r2SCAN+rVV10 on rescaled rev-vdW-DF2 geometries gives one Cl atom filling a single Al vacancy 2.1 Å beneath the Al/Ru-terminated (110) facet of RuAl (remark: the same calculation in rev-vdW-DF2 missed its lab check on pure metals; the slab may have a lower magnetic state) an E_f(Cl_Al) vs. HCl(g) − 0.5 H₂(g) and solid Al of 5.10 eV and a segregation energy relative to the equivalent site 4.2 Å below the surface (negative if this site is favored) of -0.14 eV.
BEEF-vdW on rescaled rev-vdW-DF2 geometries predicts that Ge substituting for one Si atom 4.2 Å beneath the Ru/Si-terminated (110) surface of CsCl-type RuSi (remark: the same calculation in rev-vdW-DF2 missed its lab check on pure metals) has a formation energy of substitutional Ge on the Si site (referenced to the elemental solids) of 0.96 eV.
DFT-r2SCAN gives V on Ta's site in amorphous Ru50Ta50 (mean over sites) (remark: not checked against measurements; a learned potential made the glass; only 2 sites gave a value) a substitution energy relative to bulk V and bulk Ta of 0.28 eV.
rev-vdW-DF2 gives the S_Co defect 4.3 Å beneath the Co/Si-terminated (100) surface of CoSi (S shifts off the site during geometry optimization) (remark: this method missed its lab check on pure metals; the clean slab may be magnetic) a substitution energy E_sub with μ_S = E(H₂S) − E(H₂) in the gas phase and μ_Co from FM bulk Co of 4.09 eV.